Calculated properties

We ran rVV10 on PbBaAsCl [Pmm2, no. 25] (remark: doubtful) and found that its mean Fermi velocity ⟨v_F⟩ is 4.153 10⁵ m/s. We ran r²SCAN on ordered Sn0.5Ge0.5 [C2/m, no. 12] ((010) plane strained biaxially by -1.2%) (remark: doubtful) and found that its mean Fermi velocity ⟨v_F⟩ is 9.349 10⁵ m/s. When Cu3Au-type Pt3Ti (-3% [110] uniaxial strain) is calculated with vdW-DF3-opt2, the mean Fermi velocity ⟨v_F⟩ is 2.468 10⁵ m/s. When BiIn2Se [R-3m, no. 166] is calculated with HSEsol, the mean Fermi velocity ⟨v_F⟩ is 11.04 10⁵ m/s. We ran AM05 on In2CaSb [P4/mmm, no. 123] (same cell size and shape as CaIn2Bi) (remark: doubtful) and found that its mean Fermi velocity ⟨v_F⟩ is 7.189 10⁵ m/s. When LuPo [P63/mmc] is calculated with r²SCAN (remark: doubtful), the mean Fermi velocity ⟨v_F⟩ is 4.327 10⁵ m/s. When RuGe2 [P4/mmm, no. 123] (same cell size and shape as RuSi2) is calculated with GGA-PBEsol (remark: doubtful), the mean Fermi velocity ⟨v_F⟩ is 3.958 10⁵ m/s. When Pd2CuIn [P4/mmm] is calculated with DFT-LDA (remark: doubtful), the mean Fermi velocity ⟨v_F⟩ is 6.023 10⁵ m/s. We ran GGA-PBEsol on TaN [P63mc, no. 186] (remark: doubtful) and found that its mean Fermi velocity ⟨v_F⟩ is 3.073 10⁵ m/s. When YbIn [Pm-3m] is calculated with GGA-PBEsol, the mean Fermi velocity ⟨v_F⟩ is 8.865 10⁵ m/s. We ran r²SCAN on CoV [Pm-3m] and found that its mean Fermi velocity ⟨v_F⟩ is 3.138 10⁵ m/s, its spin polarisation in the vicinity of the Fermi level is 67.91 % and its maximum local spin moment is 1.508 μ_B. When Cu3W [Fm-3m, no. 225] ((001) plane strained biaxially by -3.6%) is calculated with GGA-PBEsol, the mean Fermi velocity ⟨v_F⟩ is 3.384 10⁵ m/s, the elastic strain energy is 0.609 meV per atom and the average of the two in-plane principal stresses (tension taken as positive) is 0.034 GPa. We ran TM on FeSc2Mg [P4/mmm, no. 123] ((001) plane strained biaxially by -1%) (remark: doubtful) and found that its mean Fermi velocity ⟨v_F⟩ is 3.342 10⁵ m/s. We ran DFT-LDA on SnBiPd [R3m, no. 160] (remark: doubtful) and found that its mean Fermi velocity ⟨v_F⟩ is 7.851 10⁵ m/s. When AuNiAg2 [P4/mmm, no. 123] (at a pressure of 1.5 GPa) is calculated with MVS, the mean Fermi velocity ⟨v_F⟩ is 4.897 10⁵ m/s. We ran r²SCAN on NiCo2W [P4/mmm, no. 123] (+2.4% uniaxial deformation along [001], cell otherwise fixed) and found that its mean Fermi velocity ⟨v_F⟩ is 2.449 10⁵ m/s, its elastic strain energy is 8.213 meV per atom and its uniaxial tensile stress (negative in compression) is 9.679 GPa. We ran r²SCAN-L on Cu3Au-type Cu3Pt (-3% [110] uniaxial strain) (remark: doubtful) and found that its mean Fermi velocity ⟨v_F⟩ is 5.570 10⁵ m/s. When GdSn [Pm-3m] (on the lattice of LaSn) is calculated with PBEsol+U, the mean Fermi velocity ⟨v_F⟩ is 4.228 10⁵ m/s, the spin polarisation in the vicinity of the Fermi level is 49.16 % and the maximum local spin moment is 7.042 μ_B. We ran GGA-PBEsol on CdPd3 [Pm-3m, no. 221] (remark: doubtful) and found that its mean Fermi velocity ⟨v_F⟩ is 3.351 10⁵ m/s. We ran N12-SX on CuSnBi [I4mm] (remark: doubtful) and found that its mean Fermi velocity ⟨v_F⟩ is 10.71 10⁵ m/s. We ran r²SCAN on AgPd2Mg [Fm-3m, no. 225] (remark: doubtful) and found that its mean Fermi velocity ⟨v_F⟩ is 9.993 10⁵ m/s. We ran GGA-PBEsol on PdFeS2 [P-6m2, no. 187] (at a pressure of 8 GPa) (remark: doubtful) and found that its mean Fermi velocity ⟨v_F⟩ is 2.699 10⁵ m/s, its spin polarisation in the vicinity of the Fermi level is -17.32 %, its maximum local spin moment is 0.493 μ_B, its magnetocrystalline anisotropy K per atom (K > 0 for an easy axis) is 0.011 meV per atom, its magneto-crystalline anisotropy energy (MAE) per volume (positive values favour an easy axis) is 0.122 MJ/m³ and its orbital magnetic moment of the most magnetic element is 0.023 μ_B. We ran GGA-PBEsol on ordered BaZn0.5Cd0.5 [Imm2, no. 44] and found that its mean Fermi velocity ⟨v_F⟩ is 3.734 10⁵ m/s. We ran GGA-PBEsol on LiBi [P63/mmc] and found that its mean Fermi velocity ⟨v_F⟩ is 6.748 10⁵ m/s.